First-principles data

Within ωB97M-V//ωB97X-D3(BJ), the gas-phase dissociative ionization e⁻ + HfCl3(NEt2) → HfCl2(NEt2) + Cl⁺ + 2 e⁻ (remark: not checked against measurements) is found to have a thermodynamic threshold (T = 0 K) of 18.33 eV.